With PBE0-D3(BJ), we obtain for gaseous AgCl(NMe3) a coordination bond length Ag-Cl, central atom to ligand of 2.272 Å, a coordination bond length Ag-N, central atom to ligand of 2.185 Å, a q(Ag) of the central atom, IAO of 0.50 e and a Bader charge of the central Ag atom of 0.45 e.
With PBE0-D3(BJ), we obtain for gaseous AgCl(CO) a coordination bond length Ag-Cl, central atom to ligand of 2.255 Å, a coordination bond length Ag-C, central atom to ligand of 1.989 Å, a q(Ag) of the central atom, IAO of 0.61 e and a Bader charge of the central Ag atom of 0.54 e.